BEEF-vdW predicts that Pb₅Se₄Te (space group #160) (remark: doubtful: it includes the strain energy of another functional's geometry) has a heat of formation of -0.43 eV atom⁻¹.
PET-OMat-S (machine-learned potential) predicts that Zr2HgAl (space group I4/mmm) has a heat of formation of -0.30 eV atom⁻¹.
r2SCAN+SOC gives Al₄La₂Li₃Mg (space group #115) a heat of formation of -0.18 eV atom⁻¹.
PBEsol predicts that MnRu₂Ti (space group #123) has a heat of formation of -0.34 eV atom⁻¹.
revTPSS predicts that La2CdS4 (space group Fd-3m) has a heat of formation of -1.65 eV atom⁻¹.
LDA gives Li₂MgSe₄Si (space group #121) a heat of formation of -1.00 eV atom⁻¹.
HSE06 gives In2Al4N3As3 (space group P3m1) (remark: doubtful: it includes the strain energy of another functional's geometry) a heat of formation of -0.35 eV atom⁻¹.
RPA@r2SCAN gives C₄HfSi₃ (space group #215) (50% unlike-species pairs, Imm2 ordering) a heat of formation of -0.11 eV atom⁻¹.
WC gives HfPd₂Si₄Zr (space group #6) (remark: doubtful: it includes the strain energy of another functional's geometry) a heat of formation of -0.55 eV atom⁻¹.
SevenNet-0 (machine-learned potential) predicts that Ga6AlPSb6 (space group Imm2) has a heat of formation of -0.17 eV atom⁻¹.
SevenNet-0 (machine-learned potential) predicts that PdSr₅ (space group #123) has a heat of formation of -0.19 eV atom⁻¹.
PET-MAD-S 1.6 (machine-learned potential) predicts that PoZr (space group #194) has a heat of formation of -0.32 eV atom⁻¹.
HSE06 gives AcLi₂NaP₂ (space group #164) a heat of formation of -1.02 eV atom⁻¹.
SevenNet-l3i5 (machine-learned potential) predicts that AgBaGa₂Pb (space group #44) has a heat of formation of -0.37 eV atom⁻¹.
MACE-MPA-0 (machine-learned potential) gives Be3ZnS3Te (space group Pm) a heat of formation of -0.69 eV atom⁻¹.
HSE06 predicts that MnSe (space group #194) (remark: not the ground state; doubtful: it includes the strain energy of another functional's geometry) has a heat of formation of -0.75 eV atom⁻¹. As measured, MnSe (α, Fm-3m) has a formation enthalpy of -177.9 kJ/mol, or -0.9219 eV/atom (298.15 K, evaluated from high-temperature and solubility data).